Simulation summary

Crystal, Space group, Theory, Remark, Result
Ba2ZrNbO6, #225, MACE-MPA-0 (machine-learned potential), without LO-TO splitting, highest phonon wavenumber at q = 0 (without LO–TO splitting) 642 cm-1
RbScOSe, Pmm2, DFT-PBEsol, -, heat of formation -1.93 eV per atom